formula & space group & method & result \\
\hline
Cs$_{7}$MgTe$_{5}$F$_{23}$ & P$\bar{1}$ & r²SCAN+rVV10 & modulus of rigidity (G) 8 GPa; elastic modulus 21 GPa \\
TiVRu$_{2}$ & Fm$\bar{3}$m & r²SCAN & heat of formation -0.5 eV per atom \\